{"compound": "one H atom on free-standing monolayer h-BN with a four-atom hole (one N and its three neighbours) whose 6 rim atoms are replaced by O", "method": "RPBE-D3(0) on r²SCAN+rVV10 geometries", "remark": "r2SCAN+rVV10 missed the one such barrier measured; partly strain, at r2SCAN+rVV10's lattice constant", "energy barrier for passing through the sheet from the landing site [eV]": 0.15, "ETS for permeation (relative to the free atom) [eV]": 0.11, "energy relative to ½ H2 (at the transition state for passing through) [eV]": 2.40, "energy relative to an adatom on the pristine sheet (at the transition state for passing through) [eV]": 0.16}
{"compound": "the reaction cyclo[CCHCH2CHCHCHCHCH]* + O* → cyclo[CCCH2CHCHCHCHCH]* + OH* on Cu(111)", "method": "optB88-vdW//rev-vdW-DF2", "remark": "the same calculation in rev-vdW-DF2 missed its lab check", "ETS − EIS, with the reactants adsorbed separately as the initial state [eV]": 0.79}
{"compound": "zinc-blende AsGa", "system": "C in an interstitial position (C_i), q = 0, S = 1, approx. Cs point group", "method": "HSE06 hybrid DFT", "net unpaired spin on all arsenic atoms combined [electrons]": 0.96, "net unpaired spin on all carbon atoms combined [electrons]": 0.79, "net unpaired spin on all gallium atoms combined [electrons]": 0.24}
{"compound": "reaction 1/2 [RhCl(CO)2]2(g) + 3/2 H2O2(g) → Rh(s) + 2 CO2(g) + HCl(g) + H2O(g)", "method": "CCSD(T) with measured sublimation enthalpies", "ΔH_298K for the reaction [eV]": -5.31}
{"compound": "OH-terminated α-cristobalite SiO2(101) bearing 4.9 single Si–OH groups per square nanometer", "system": "C atom (in C9H24HfN3O3; bonded to 3 H and N; one of 3 alike) of the adsorbed product of the step O-Hf(NEtMe)3* + O3 → O-Hf(NEtMe)2(NMeCHMe-OOOH)* (earlier: Hf(NEtMe)4 binds at O-H and loses NEtMe as HNEtMe), coverage 0.61 × 10¹⁴ cm⁻²", "method": "PBEsol ΔSCF on r²SCAN+rVV10 geometries", "remark": "its lab check passed, but had no case like this; the product may have lower forms", "C 1s BE (vs. E_vac of the adsorbate-free surface, one-point calibration to experiment) [eV]": 290.76}
{"compound": "W(110) (clean surface)", "system": "surface W atom (bonded to H and 10 W, and to Cl of the adsorbate; level with the adsorbate-free surface's top heavy atom) beside reacted HfCp2Cl2 (split into C10H9ClHf (on W), H (on W) and Cl (on W)), coverage 0.88 × 10¹⁴ cm⁻²", "method": "r²SCAN on r²SCAN+rVV10 geometries", "remark": "other products may be lower", "Q_Bader of W (ground state) [e]": 0.24, "Bader charge on core-ionised W, counting the hole's positive charge [e]": -0.33}
{"compound": "tetragonal (P42/nmc) ZrO2 with Al on 18.8% of the cation sites and compensating vacancies on 4.69% of the O sites", "system": "stress-free, one quasi-random Zr26Al6O61 cell", "method": "r2SCAN meta-GGA", "remark": "not checked against measurements; the tetragonal cell is distorted, and is tetragonal only on average", "short lattice constant of the pseudocubic cell [Å]": 5.022, "intermediate edge length of the pseudocubic cell [Å]": 5.075, "longest pseudocubic lattice constant [Å]": 5.188}
{"compound": "gas-phase fragmentation of TeO2(OH)2 into separated TeO2(OH)⁺ (isomerized) and OH⁻ ions by inelastic electron scattering", "method": "PBE0-D3(BJ)//ωB97X-D3(BJ)", "remark": "not checked against measurements", "thermodynamic threshold energy at 0 K [eV]": 10.37}